First-principles data

reaction Si(CH3)(N(C(CH3)(NCH3))(CH3))* → SiN(C(CH3)(NCH3))(CH3)* + CH3* on Ir(111) / RPBE//rev-vdW-DF2 (remark: not checked against measurements) / reaction energy (each species adsorbed separately) 0.46 eV
elementary step SiHCl3* + * → SiCl3* + H* on NbSi2(10-12) with Si termination / rev-vdW-DF2 (remark: not checked against measurements) / reaction energy (each species adsorbed separately) -0.94 eV